PBEsol on rescaled r2SCAN geometries gives a self-supporting film (orientation (100), thickness 1.24 nm) of cubic gold (Fm-3m, #225) (6 atomic layers, 300 K, current along [001]) (remark: not checked against measurements) a ballistic conductance per unit width at E − E<sub>F</sub> = -0.2 eV of 12.7 G₀/nm, a ballistic conductance per unit width at E − E<sub>F</sub> = -0.1 eV of 12.6 G₀/nm, a ballistic conductance per unit width at E − E<sub>F</sub> = +0.1 eV of 12.8 G₀/nm and a ballistic conductance per unit width at E − E<sub>F</sub> = +0.2 eV of 13.2 G₀/nm.
HSE06 on r2SCAN geometries predicts that a Ga atom (bonded to 4 O; 3.64 Å from the defect) at an O vacancy (charge +2; the missing O was bonded to 2 In and 1 Ga; nearest metals In at 2.2 Å, Ga at 2.3 Å, In at 2.4 Å, In at 3.3 Å and Ga at 3.6 Å) in low-density amorphous structure of InGaZnO<sub>4</sub> at 5.53 grams per cubic centimetre (remark: such values missed their lab check; a learned potential made the glass) has a ⁷¹Ga C_Q of 18.4 MHz.
LC-ωPBE-D3(BJ)/SMD//B3LYP-D4 predicts that Si–O bond scission by water in the aqueous phase for silicon oxynitride modeled as the Si(OSiH<sub>3</sub>)<sub>2</sub>(NH<sub>2</sub>)-OSiH<sub>3</sub> cluster (3 further explicit waters, in pure water, associative path) (remark: this method missed its lab check) has a Gibbs energy of activation at 25 °C taken as the largest increase from the reactants or any preceding minimum of 79.4 kJ mol⁻¹ and a per-bond log10 TST rate (rate in s⁻¹) in water alone at T = 25 °C of -1.1.
HSE06//r2SCAN+rVV10 predicts that Si(100)-(2×1), with one H on each dimer atom, after replacing 3.4 H per nm² by I (1.18 nm² cell) (remark: r2SCAN+rVV10 missed its lab check on level shifts) has a vacuum level offset between the modified and unmodified surfaces (modified minus unmodified), referenced to the bulk-like region of the slab of 0.57 eV.
r2SCAN predicts that the point defect Ru<sub>i</sub> in zinc monoxide (remark: this charge state isn't settled) has a closest ruthenium–oxygen distance, charge state +4 of 1.92 Å, a closest ruthenium–oxygen distance, charge state +3 of 2.01 Å, a closest ruthenium–oxygen distance, charge state +2 of 2.11 Å, a closest ruthenium–oxygen distance, charge state +1 of 1.95 Å and a closest ruthenium–oxygen distance, charge state 0 of 1.93 Å.
rev-vdW-DF2 on r2SCAN+rVV10 geometries gives the reaction Si-C + HF → Si-F + H-C of one molecule with one Si-C bond in amorphous silicon oxycarbide with 9% C and no H (modelled as Si42C10O64) (at one 1.89 Å bond picked as typical, with the attacked Si bonded to 2 O and 2 C, and the leaving C to 4 Si at angles of 82°, 112° and 120° to the bond) (remark: the same calculation in r2SCAN+rVV10 missed its lab check on reaction energies; the glass is a bond-switching model) a reaction energy ΔE referenced to the isolated molecule and the bare glass, negative if favorable of -0.14 eV.
PBE0-D3(BJ) predicts that the gas-phase reaction Mo(NtBu)2F2 → Mo(NtBu)2F + F has a ΔH<sub>diss</sub>(298 K) of the bond of 520.6 kJ mol⁻¹ and an entropy change of the reaction at 298 K and 1 bar of 156 J/(mol K).
transition-state theory on HSE06-D3(BJ)//r2SCAN+rVV10 predicts that the reaction N-H* + MoCl5 → N-MoCl4* + HCl (first ligand exchange) on β-Si<sub>3</sub>N<sub>4</sub> (0001) surface with NH<sub>2</sub> and NH densities of 6.0 and 6.0 nm⁻², respectively (1.50 nm² cell) (remark: r2SCAN+rVV10 missed its lab check on barriers; a lower path may exist) has a log k (base 10, s⁻¹) referenced to the adsorbed state, T = 100 °C of 9.9, a log k (base 10, s⁻¹) referenced to the adsorbed state, T = 200 °C of 10.3, a log k (base 10, s⁻¹) referenced to the adsorbed state, T = 300 °C of 10.5 and a log k (base 10, s⁻¹) referenced to the adsorbed state, T = 400 °C of 10.7.
HSE06 gives nitrogen vacancy near the interface of silicon (001) with Si<sub>3</sub>N<sub>4</sub> (3.2 Å into the amorphous Si3N4 from interface 1, at a site bonded to 3 Si) (remark: one site in one model; a metastable level; this method missed its lab check) an ε(+1/0) − E<sub>VBM</sub>, Si of 0.68 eV, a separation of the Si conduction-band bottom from the +1/0 charge-state transition level, E<sub>CBM</sub> − ε of 0.45 eV, a +1/0 CTL referenced to the VBM of amorphous Si<sub>3</sub>N<sub>4</sub> of 2.12 eV and a (+1/0) charge transition level below the CBM of amorphous Si<sub>3</sub>N<sub>4</sub> of 2.33 eV.
RPBE//rev-vdW-DF2 predicts that WOI<sub>3</sub>(a) → WOI<sub>2</sub>(a) + I(a) on the Si-terminated (112) face of the tetragonal polymorph of WSi<sub>2</sub> (remark: the surface itself rearranges; the top lies below the separated reactants or products) has an E<sub>a</sub> from the adsorbed reactant of -0.02 eV.
RPBE//rev-vdW-DF2 gives the reaction PtF6(g) + 3 SiH3CH3(g) → PtSi(s) + 2 SiF3CH3(g) + 9/2 H2(g) + CH3(g) (remark: this method missed its lab check, putting depositions too far uphill) a ΔE<sub>rxn</sub> (electronic) of -15.21 eV, a reaction free energy at 200 °C with each gas at 1 bar of -17.24 eV, a reaction free energy at 300 °C with each gas at 1 bar of -17.62 eV and a reaction free energy at 400 °C with each gas at 1 bar of -18.01 eV.
r2SCAN predicts that the pair of off-center substitutional F atoms on Al sites in cubic aluminium (Fm-3m, #225) (108-site supercell, 2.56 Å apart, on lattice sites 2.82 Å apart, sharing no host neighbours, one F beside 2 Al, one F beside 3 Al) has a shortest of the 2 different F off-centering distances d<sub>off</sub> of 1.54 Å and a F displacement from the ideal lattice site (larger of 2 distinct values) of 1.64 Å.